{"compound": "F-covered anatase TiO2(101) surface with 5.2 nm⁻² terminal and 5.2 nm⁻² bridging F", "system": "C atom (bonded to 3 H and C) of intact adsorbed acetic acid, adsorbate coverage of 0.86 per nm²", "method": "r2SCAN ΔSCF on r2SCAN+rVV10 geometries", "remark": "its lab check passed, but had no case like this", "C 1s binding energy (referenced to the vacuum level of the adsorbate-free surface, calibrated to one measured line) [eV]": 291.72}
{"compound": "α-Al2O3 (0001) (hydroxylated, bridging OH: 15.3 nm⁻²)", "system": "C atom (in a molecule with no bond to the surface; bonded to 3 H and C; one of 3 alike) of intact adsorbed (3-aminopropyl)triethoxysilane, adsorbate coverage of 0.73 per nm²", "method": "r2SCAN ΔSCF on r2SCAN+rVV10 geometries", "remark": "its lab check passed, but had no case like this", "C 1s binding energy (referenced to the vacuum level of the adsorbate-free surface, calibrated to one measured line) [eV]": 290.07}
{"compound": "(101)-oriented α-cristobalite SiO2 with 4.9 × 10¹⁴ surface Si-CH3 groups/cm²", "system": "C atom (in CHF2; bonded to H and 2 F, and to C of the surface) of reacted CF2 (turned into CHF2 (with H from the slab, on C)), adsorbate coverage of 0.61 per nm²", "method": "PBEsol ΔSCF on r2SCAN+rVV10 geometries", "remark": "its lab check passed, but had no case like this; other products may be lower", "C 1s binding energy (referenced to the vacuum level of the adsorbate-free surface, calibrated to one measured line) [eV]": 294.44}
{"compound": "pristine wurtzite ZnO(10-10)", "system": "C atom (in C2H6Ga; bonded to 3 H and Ga; one of 2 alike) of the adsorbed product of the step GaMe3 → GaMe2* + Me*, adsorbate coverage of 0.75 per nm²", "method": "HSE06 ΔSCF on r2SCAN+rVV10 geometries", "remark": "its lab check passed, but had no case like this; the product may have lower forms", "C 1s binding energy (referenced to the vacuum level of the adsorbate-free surface, calibrated to one measured line) [eV]": 288.92}